DFT results

* one Rh adatom on pseudomorphic 2 ML Rh/Cu(111): transition-state theory on PBEsol (remark: not checked against measurements; a lower route may have been missed; the adatom is partly embedded, or the surface buckles under it; probably depends on the cell's size; the added element's arrangement is assumed; the prefactor is assumed, and may be tenfold off) Γ_hop per path in the easiest direction at 25 °C 48000 s⁻¹, Γ_hop per path in the easiest direction at 100 °C 2.6e+06 s⁻¹, Γ_hop per path in the easiest direction at 250 °C 2.6e+08 s⁻¹, Γ_hop per path in the easiest direction at 400 °C 3.6e+09 s⁻¹
* m-HfO2, (W_Hf + Si_Hf) complex, spin-1/2 center with charge -1 and roughly C1 symmetry: PBEsol on HSE06 geometries (remark: may be spin-contaminated) combined contribution of all hafnium atoms to the net spin magnetisation 0.06 electrons, combined contribution of all oxygen atoms to the net spin magnetisation 0.13 electrons, combined contribution of all silicon atoms to the net spin magnetisation -0.53 electrons, combined contribution of all tungsten atoms to the net spin magnetisation 1.34 electrons
* Si(111), with one OH on each top Si atom, ordered monolayer of the silanetriol C12H28O3Si (O-H* + R-Si(OH)3 → O-Si(OH)2R* + H2O, R = dodecyl), surface density 3.13 molecules per nm², 2 in each cell: optB88-vdW on rev-vdW-DF2 geometries (remark: this kind of calculation missed its lab check; such changes were mostly too negative; the silanes aren't cross-linked) WF shift vs. uncoated substrate (flat-band vacuum-level step) 0.41 eV
* aqueous conversion of [Ca(C4H5O6)(H2O)7]⁺ (square antiprismatic, singlet, ligand bound by 1 carboxyl O, protonated at alcohol O ×2 and carboxyl O) to [Ca(C4H5O6)(H2O)4]⁺ (capped trigonal prismatic, singlet, ligand bound by 1 alcohol OH and 2 carboxyl O, protonated at alcohol O, carboxyl O and coordinated alcohol O), balanced by liquid water; ligand, in any protonation state: L-tartrate: ωB97M-V/SMD//B3LYP-D4 with no outer waters (remark: not checked against measurements) ΔG° at 25 °C -12.0 kJ/mol